Calculated properties

## Be2PtTi [#225]
r2SCAN results
density: 9.34 g/cm³
cohesive energy: 5.10 eV/atom
states at Fermi level: 0.678 per eV per atom

## FeU4Si3 [#8]
r2SCAN results
density: 12.54 g/cm³
cohesive energy: 5.31 eV/atom
states at Fermi level: 1.038 per eV per atom

## AgLi2F4 [#15]
r2SCAN results
density: 4.30 g/cm³
energy above competing phases: 33 meV/atom
cohesive energy: 3.71 eV/atom

## Ba2CaB2O6 [#12]
r2SCAN+rVV10 results
density: 4.81 g/cm³
energy above competing phases: -39 meV/atom
cohesive energy: 6.46 eV/atom

## MnCs2Te2 [#72]
r2SCAN+rVV10 results
density: 4.47 g/cm³
energy above competing phases: -33 meV/atom
cohesive energy: 3.12 eV/atom

## MnNa2Br2Cl2 [#65]
r2SCAN results
density: 3.05 g/cm³
energy above competing phases: -2 meV/atom
cohesive energy: 3.25 eV/atom

## AlFeBe2O4 [#164]
r2SCAN+U results
density: 4.04 g/cm³
energy above competing phases: 113 meV/atom
states at Fermi level: 0.03 per eV per atom

## GaKTe2 [#140]
r2SCAN+rVV10 results
density: 4.80 g/cm³
cohesive energy: 3.08 eV/atom

## Mn2Gd5O12 [#12]
PBE results
density: 7.16 g/cm³
energy above competing phases: -12 meV/atom
cohesive energy: 6.23 eV/atom
states at Fermi level: 0.38 per eV per atom

## BaCdAu2C6N6 [#1]
r2SCAN results
density: 4.09 g/cm³
energy above competing phases: 314 meV/atom
cohesive energy: 5.23 eV/atom

## WScGdO6 [#150]
r2SCAN+U results
density: 7.00 g/cm³
energy above competing phases: 86 meV/atom

## FeK2O3 [#14]
r2SCAN+U results
density: 3.28 g/cm³
energy above competing phases: 14 meV/atom

## AgCO2 [P21/c]
r2SCAN+rVV10 results
density: 5.42 g/cm³
energy above competing phases: 177 meV/atom
cohesive energy: 5.01 eV/atom

## Sr2CrRuO6 [R-3]
r2SCAN results
density: 6.02 g/cm³
cohesive energy: 5.47 eV/atom

## Cs2GeI4 [#42]
r2SCAN+rVV10 results
density: 4.35 g/cm³
energy above competing phases: 14 meV/atom
cohesive energy: 2.80 eV/atom

## PdSr [#63]
r2SCAN results
density: 5.94 g/cm³
energy above competing phases: -13 meV/atom
cohesive energy: 3.55 eV/atom
states at Fermi level: 0.24 per eV per atom